Computed values

[r²SCAN] AgMg4Zn (space group Cmmm) (remark: doubtful: the cell and its end members may not have kept one structure): mixing enthalpy with respect to P-62m AgZn5 and P-62m AgMg5 = -30.87 meV atom⁻¹